Q: What does r²SCAN give for Sc2HfCu4Si4 (Immm) (remark: metallic, and in good metals electrons carry most of the heat)?
A: The B/G ratio is 1.50, the longitudinal sound velocity is 6.38 km s⁻¹, the transverse acoustic velocity is 3.79 km s⁻¹, the Debye-averaged speed of sound is 4.19 km s⁻¹, the Θ_D is 510 K and the lower limit of lattice thermal conductivity is 1.3 W m-1 K-1.